DFT results

Calculations on K$_3$Mn$_2$P$_2$F (space group Imm2) with r2SCAN yield a volumetric mass density of 2.80 g/cm³, a formation energy with respect to competing phases of 33 meV/atom and an E$_{coh}$ per atom of 3.30 eV atom⁻¹.
Calculations on Li2PtBr5 (space group P-1) with r2SCAN+rVV10 yield a volumetric mass density of 5.15 g/cm³ and an E$_{coh}$ per atom of 3.10 eV atom⁻¹.
With r2SCAN, we obtain for Mn$_4$Pd (space group I4/mmm) a magnetic moment of 0.00 μ_B/atom.
Calculations on Dy$_2$SF$_4$ (space group Immm) with PBE yield a ΔH$_f$ of -3.53 eV atom⁻¹.